DFT results

AsSe2(310) surface (space group C2/m, No. 12), Se termination above Se and As, from the bulk band edges by HSE -> ionization potential 5.44 eV
Ga2BaSi2O8 (space group C2/c, No. 15), hydrogen interstitial defect, in the growth limit that most favours this defect by r2SCAN with HSE06 band edges (remark: further charges may be stable) -> formation energy with Fermi level in mid gap 0.75 eV
IrFe5(110) surface (space group Cmmm, No. 65), Fe termination above Fe, Fe and Ir and, on the other side, Fe termination above Fe and Ir by r²SCAN -> mean surface energy 2.59 J/m², mean tensile surface stress averaged over directions 0.6 N/m
Cd5OS4 (space group I-4m2, No. 119), lithium replacing cadmium, atomic position 4e: 0, 0, 0.22 by r2SCAN with HSE06 band edges (remark: further charges may be stable) -> transition level above valence band (0/-1) 0.69 eV, transition level below conduction band (0/-1) 1.05 eV
BaP3 (space group C2/m, No. 12), germanium replacing phosphorus, 4i site at (0.41, 0, 0.02) by DD-RSH-CAM -> transition level above valence band (+1/0) 0.10 eV, transition level below conduction band (+1/0) 1.10 eV, transition level above valence band (0/-1) 0.47 eV, transition level below conduction band (0/-1) 0.72 eV
GaInZnO4 (space group R3m, No. 160), potassium interstitial defect by HSE -> transition level above valence band (+1/0) 3.00 eV, transition level below conduction band (+1/0) 0.03 eV
Sn2Zn2As3N (space group C2, No. 5), antimony replacing tin by HSE -> transition level above valence band (+1/0) 0.28 eV, transition level below conduction band (+1/0) 0.00 eV
Sn5Ir6B2 (space group P-62m, No. 189), neutral boron monovacancy, Wyckoff position 1b (0, 0, 0.5), in the B-rich limit by r²SCAN -> formation energy 0.17 eV
CdCON2H4Cl2 (space group P-1, No. 2), sulfur replacing chlorine, chemical potentials from equilibrium with the compound's decomposition products, position 2i, (x, y, z) = (0.19, 0.69, 0.99) by r2SCAN+rVV10 with HSE06 band edges -> formation energy with Fermi level in mid gap 0.83 eV
NASICON-type NaHf2As3O12, silicon replacing arsenic by r2SCAN with HSE06 band edges (remark: further charges may be stable) -> emission width at 300 K (electron capture at charge 0) 0.80 eV
Nd2BiO2 (space group I4/mmm), neutral Bi vacancy, Bi-rich by r²SCAN -> unrelaxed formation energy 1.55 eV
Ru2NdGe2(001) surface (space group I4/mmm, No. 139), Nd termination above Ge and, on the other side, Ge termination above 2 Ru by r²SCAN -> mean surface energy 1.35 J/m², mean tensile surface stress averaged over directions 0.2 N/m
CoLa2BaS5(001) surface (space group I4/mcm, No. 140), a half-occupied layer of S termination above La2S, from the bulk band edges by HSE -> electron affinity 4.08 eV
black P (space group Cmce, No. 64), hydrogen interstitial defect by r2SCAN+rVV10 with HSE06 band edges -> transition level above valence band (+1/0) 0.28 eV, transition level below conduction band (+1/0) 0.13 eV
tetradymite (Bi2Te2S) (space group R-3m), F on Te's site, in the growth that favours it most by r2SCAN+rVV10 with HSE06 band edges (remark: further charges may be stable) -> formation energy with Fermi level in mid gap 0.66 eV
C12H12HoNaO12 (space group C2221), (001) surface, ending in 2 H (out of CH2) over O, O, O, C (out of CH2) and H, from the bulk band edges by r2SCAN+rVV10 (remark: 4f levels left out) -> electron affinity 3.35 eV